First-principles data

[hybrid DFT (HSE06)] Si3C (space group Imm2, No. 44), ε_biax = -4.5% in the (001) plane: DOS within ~0.2 eV of E_F = 0.128 states/eV per atom, E(ε) − E(0) = 46.97 meV/atom, mean in-plane stress σ_∥ (positive = tensile) = -10.63 GPa
[DFT (PBEsol)] Cu5Os (space group Cmmm, No. 65): atomic volume = 11.8 Å^3/atom